rev-vdW-DF2 gives a sheet of PAsO4 (Pnma) (1 layer) (remark: doubtful) a directionally averaged hole effective mass (harmonic mean) of 4.097 m₀.